According to DLPNO-CCSD(T)/CBS//B3LYP-D4 plus ωB97M-V/SMD solvation with no outer waters, the reaction [Sn(NH3)2(H2O)2]²⁺ + NH3 ⇌ [Sn(NH3)3(H2O)2]²⁺ in aqueous solution (remark: the same calculation in ωB97M-V/SMD missed its lab check; the method's mean absolute error on like measurements is 9.5 log units) has a log10 of the binding constant at 25 °C of 3.1.